First-principles data

r²SCAN on HSE06 geometries predicts that a pair made of a magnesium substitutional on aluminum and a fluorine substitutional on oxygen (Mg_Al–F_O) in theta-Al2O3 [C2/m, #12] (charge +1, spin 1/2, on the O site with 3 Al at a mean 1.83 Å and the Al site with 6 O at a mean 1.93 Å, about C1 symmetry, nucleus: O with 3 Al at 1.76 to 1.89 Å, 2.95 Å from the atom with the most spin) (remark: HSE06, which gave the structure, may spread the hole too far; in a test radical the isotropic part was over 25% off the all-electron value) has a ¹⁷O hyperfine coupling (Axx + Ayy + Azz)/3 of -9.63 MHz and an anisotropic ¹⁷O hyperfine coupling constant b (A∥ = a + 2b) of -10.0 MHz.
HSE06 on r²SCAN+rVV10 geometries predicts that HfO2:Y,H (Pbcn, Y cation fraction 6.25%, H anion fraction 3.12%) (zero pressure, one Hf30Y2O62H2 SQS) (remark: not checked against measurements) has a calculated E_gap (counting any defect levels) of 6.39 eV.
harmonic transition-state theory on optB88-vdW//rev-vdW-DF2 predicts that TaI5* → TaI4* + I* on the Al-terminated Al3Ta(110) surface with 7.2 CH3/nm² preadsorbed (simulation cell of 1.4 nm² in the surface plane) (remark: the same calculation in rev-vdW-DF2 missed its lab check on clean surfaces' barriers; the layer has a lower arrangement that the search missed; the layer rearranges into a higher form than its reference, and a lower one may exist; only an estimate, as no saddle converged; may be too fast, as any rise to the separated fragments isn't counted) has a lg(k_fwd/s⁻¹) at 200 °C of 9.8, a lg(k_fwd/s⁻¹) at 300 °C of 10.4 and a lg(k_fwd/s⁻¹) at 400 °C of 10.7.
HISS gives a vanadium substitutional on silicon in 3C-SiC [F-43m, #216] (spin magnetic moments of 0 and 1 μB in charge states +1 and 0, respectively) a mass-weighted lattice relaxation ΔQ between the +1 and 0 charge states of 0.62 amu^½ Å and a maximum ionic displacement between the +1 and 0 charge states of 0.06 Å.
RPBE//rev-vdW-DF2 predicts that atomic H adsorbed on Rh(111) precovered with 2.5 (MeCp) per nm² (1.57 nm² cell) (remark: the same calculation in rev-vdW-DF2 missed its lab check on clean surfaces; the clean surface's cell may differ in width) has a change in adsorbate binding energy from the clean surface (positive = weakened, negative = strengthened) of 0.13 eV.
HISS predicts that Ga vacancy near the interface of coherently strained In0.5Ga0.5As on InP(001) (depth 5.2 Å in In0.5Ga0.5As from interface 1, 4 As nearest neighbours) (remark: one site in one model; a metastable level in HSE06; the same calculation in HSE06 missed its lab check) has a -2/-3 CTL relative to the In0.5Ga0.5As VBM of 0.70 eV.
PBEsol on HSE06 geometries predicts that a pair made of a germanium substitutional on gallium and a cadmium substitutional on gallium (Ge_Ga–Cd_Ga) in hexagonal GaN (charge +1, spin 1/2, about C1 symmetry, nucleus: Ga with 4 N at 1.93 to 1.95 Å, 1.95 Å from the atom with the most spin, the higher in isotropic coupling's size of 2 such) (remark: the isotropic part lacks core polarization) has a gallium-69 contact hyperfine constant of -43.6 MHz and an anisotropic part (A∥ − a_iso)/2 of the ⁶⁹Ga hyperfine interaction of 1.86 MHz.
HSE06 on r²SCAN geometries gives an O atom (bonded to 2 Ga and 2 Zn at 1.92 to 2.14 Å) (the higher in coupling of 2 such) in amorphous Ga-Zn-O with Ga:Zn = 1:1 (quenched sample no. 4, free of defects) (remark: such values missed their lab check; a learned potential made the glass) a ¹⁷O quadrupole coupling constant (C_Q) of 3.24 MHz.